delta3-MoN / DFT (r2SCAN) / DOS near E$_F$ (about ±0.4 eV) 0.376 states/eV per atom